Bi2 Te3 (space group C2); r²SCAN+D3(BJ); electron effective mass m* 0.12 m_e; vs measured: Bi2 Te3 (tetradymite, R-3m): electron mass 0.58 m_e (density-of-states)
rhombohedral Se (space group R-3), 3 GPa; vdW-DF3-opt2 (remark: doubtful); electron effective mass m* 0.17 m_e
InGaS2Se (space group Cm); r²SCAN; electron effective mass m* 0.20 m_e
B6NP5 (space group Pmm2), +3% biaxial strain in the (001) plane; r²SCAN; electron effective mass m* 0.37 m_e
Ge1 I1 La1 Zn1 (space group R-3m); rev-vdW-DF2; electron effective mass m* 0.55 m_e
C5H12Te4 (space group I-4); HSE; electron effective mass m* 0.95 m_e
AlN (space group Fm-3m); rSCAN; electron effective mass m* 0.39 m_e
In2AlPAs2 (space group P3m1), at 6 GPa; SCAN (remark: doubtful); electron effective mass m* 0.09 m_e
N (space group Immm), 4.5 GPa; r²SCAN+D3(BJ); electron effective mass m* 1.33 m_e
Al1 O3 Si1 (space group P-31m), uniaxially strained by +2% along [1-100]; TASK; electron effective mass m* 1.29 m_e
C3H3IO2 (space group Cmce), 0.5 GPa; rVV10; electron effective mass m* 1.95 m_e
Br4 Cd1 Na2 (space group Cmmm), uniaxially strained by -2.25% along [001]; HSE; electron effective mass m* 0.37 m_e